At the r2SCAN level, N on O's site near the interface of amorphous HfO2 on amorphous InGa3Zn2O8 (1.5 Å into the amorphous InGa3Zn2O8 from interface 1, at a site bonded to 2 Ga + 1 Hf) (remark: one site in one model; the glass itself may hold the carrier; a nearby site is lower; a lower state of another sort isn't counted; includes a wider rearrangement of the stack; not converged with the cell's size; an unsure charge correction; the same calculation in HSE06 missed its lab check) shows a (+3/+1) charge transition level above the VBM of amorphous InGa3Zn2O8 of 1.63 eV.